First-principles data

c-Ge (Fd-3m) containing 1.4×10²¹ Sb atoms per cm³ on lattice sites (3.12 at.%), periodic dopant array, charge state q = 0, cell fixed to the undoped r2SCAN lattice, local symmetry -43m
functional: DFT (r2SCAN)
remark: not checked against measurements
mean nearest-neighbor distance of Sb: 2.631 Å
displacement of Sb from the lattice site: 0.00 Å
mean nearest-neighbor distance of the replaced atom in the undoped host: 2.458 Å

zinc-blende SiC (3C, F-43m) containing 7.6×10²⁰ Sb atoms/cm³ in place of 1.56% of the C atoms, periodic dopant array, charge state q = 0, cell fixed to the undoped r2SCAN lattice, local symmetry -43m
functional: DFT (r2SCAN)
remark: not checked against measurements
mean nearest-neighbor distance of Sb: 2.302 Å
displacement of Sb from the lattice site: 0.00 Å
mean nearest-neighbor distance of the replaced atom in the undoped host: 1.887 Å

heavily doped SiGe (F-43m) with 3.12% substitution of Ge by Sb ([Sb] = 7.3×10²⁰ cm⁻³), ordered alloy phase, neutral dopant superlattice, r2SCAN cell parameters of the undoped host, -43m symmetry at the dopant
functional: DFT (r2SCAN)
remark: not checked against measurements
mean nearest-neighbor distance of Sb: 2.569 Å
displacement of Sb from the lattice site: 0.00 Å
mean nearest-neighbor distance of the replaced atom in the undoped host: 2.402 Å

P-4m2 phase of Si$_3$Ge in which antimony substitutes for 12.5% of the germanium atoms (1.5×10²¹ dopants per cm³), ordered alloy phase, neutral dopant superlattice, r2SCAN cell parameters of the undoped host, -42m symmetry at the dopant
functional: DFT (r2SCAN)
remark: not checked against measurements
mean nearest-neighbor distance of Sb: 2.565 Å
displacement of Sb from the lattice site: 0.00 Å
mean nearest-neighbor distance of the replaced atom in the undoped host: 2.396 Å

Sb-doped SnO$_2$ (P42/mnm, 6.25% of Sn sites substituted, 1.7×10²¹ cm⁻³), periodic array of neutral dopants, at the undoped r2SCAN lattice, site symmetry mmm
functional: DFT (r2SCAN)
remark: not checked against measurements
mean nearest-neighbor distance of Sb: 2.013 Å
shortest nearest-neighbor distance of Sb: 2.008 Å
longest nearest-neighbor distance of Sb: 2.016 Å
displacement of Sb from the lattice site: 0.00 Å
mean nearest-neighbor distance of the replaced atom in the undoped host: 2.064 Å